[DFT-PBEsol] ordered Hg₀.₂₅Zn₀.₇₅S₀.₆₂₅Se₀.₃₇₅ (R3m), tellurium replacing selenium (site 1 of 3), 1/9 substitution: computed energy gap between occupied and unoccupied states = 0.000 eV
[DFT-HSE06] stannite Cu2CdSnSe4 (I-42m): computed energy gap between occupied and unoccupied states = 0.609 eV
[HISS] InNbO3, neutral In vacancy in a sheet, 30-atom cell: computed energy gap between occupied and unoccupied states = 2.100 eV, net spin magnetization integrated over the cell = 1 μB
[AM05] ordered InP₀.₅Sb₀.₅ (P3m1), neutral indium-on-phosphorus antisite defect (site 2 of 3), 36-site supercell (remark: doubtful: the moment doesn't fit the electron count, so bands are partly filled on this k-mesh): computed energy gap between occupied and unoccupied states = 0.000 eV
[DFT-HSE06] Ca₃MgO₄ (Pmmm), nitrogen replacing oxygen (site 2 of 3), 1/16 substitution: computed energy gap between occupied and unoccupied states = 2.364 eV, net spin magnetization integrated over the cell = 1 μB, maximum spin magnetic moment on a single atom = 0.802 μB
[DFT-r2SCAN] ordered In₀.₂₅Ga₀.₅Al₀.₂₅Sb (P4̄m2), lead replacing indium, 1/4 substitution: computed energy gap between occupied and unoccupied states = 0.000 eV
[DFT-r2SCAN] Ga₄B₂As₅Sb (P3m1): computed energy gap between occupied and unoccupied states = 0.000 eV
[TASK] cubic BAs (F-43m), Cr substituting for B, 1 in 27: computed energy gap between occupied and unoccupied states = 0.000 eV
[Hartree-Fock] Ga3AlB4N8 (Cm), neutral N vacancy (site 5 of 6), 32-atom cell: computed energy gap between occupied and unoccupied states = 7.064 eV
[HSE06+D3(BJ)] W₂MoS₆ (P1), chlorine replacing sulfur (site 5 of 6), 1/24 substitution: computed energy gap between occupied and unoccupied states = 0.855 eV, net spin magnetization integrated over the cell = 1 μB, maximum spin magnetic moment on a single atom = 0.531 μB
[DFT-HSE06] RbScCr₂O₈ (C2/m), neutral lithium interstitial, 36-site supercell: computed energy gap between occupied and unoccupied states = 2.390 eV, net spin magnetization integrated over the cell = 1 μB, maximum spin magnetic moment on a single atom = 0.811 μB
[DFT-HSE06] Cd₁₂Zn₄S₄AsSe₁₁ (P3m1): computed energy gap between occupied and unoccupied states = 0.000 eV
[PBEsol+D3(BJ)] cubic dimagnesium silicide, selenium replacing silicon, 1/16 substitution: computed energy gap between occupied and unoccupied states = 0.000 eV
[HSE06+D3(BJ)] Zr₂TiVS₈ (P3̄m1), chlorine replacing sulfur (site 1 of 4), 1/24 substitution: computed energy gap between occupied and unoccupied states = 0.000 eV, net spin magnetization integrated over the cell = 4 μB
[DFT-HSE06] YScCu₂O₄ (P3̄m1), nickel replacing copper, 1/8 substitution: computed energy gap between occupied and unoccupied states = 3.310 eV, net spin magnetization integrated over the cell = 1 μB, maximum spin magnetic moment on a single atom = 0.985 μB
[DFT-HSE06] ordered Cd₀.₂₅Zn₀.₇₅O (Pmm2), nickel replacing zinc (site 2 of 2), 1/12 substitution: computed energy gap between occupied and unoccupied states = 1.247 eV, net spin magnetization integrated over the cell = 2 μB, maximum spin magnetic moment on a single atom = 1.705 μB
[HISS] Sn₂TiO₄ (P4₂/mbc), arsenic replacing tin, 1/8 substitution: computed energy gap between occupied and unoccupied states = 0.648 eV, maximum spin magnetic moment on a single atom = 0.380 μB
[HSEsol] NbSeBr₃ (P2/c), neutral bromine vacancy defect (site 3 of 3), 40-site supercell: computed energy gap between occupied and unoccupied states = 1.254 eV, net spin magnetization integrated over the cell = 1 μB, maximum spin magnetic moment on a single atom = 0.849 μB
[DFT-r2SCAN] Pb₃CdSn₃Te₇ (P1), neutral lead-on-tellurium antisite defect (site 4 of 7), 28-site supercell: computed energy gap between occupied and unoccupied states = 0.000 eV
[DFT (LDA)] Pb₆SnSe₄Te₃ (Cm), neutral lead vacancy defect (site 1 of 6), 42-site supercell: computed energy gap between occupied and unoccupied states = 0.000 eV
[revM06] RbBaHgBi (F4̄3m), neutral mercury-on-barium antisite defect, 32-site supercell: computed energy gap between occupied and unoccupied states = 1.710 eV
[r2SCAN+rVV10+SOC] Sr₂NiPoO₆ (C2/m): computed energy gap between occupied and unoccupied states = 0.000 eV
[AM05] HgZn2SSe2 (P3m1): computed energy gap between occupied and unoccupied states = 0.000 eV
[r2SCAN+rVV10] Bi₃Te₂S (P3̄m1), vanadium replacing bismuth (next to 3 S), 1/18 substitution (remark: doubtful: the moment doesn't fit the electron count, so bands are partly filled on this k-mesh): computed energy gap between occupied and unoccupied states = 0.000 eV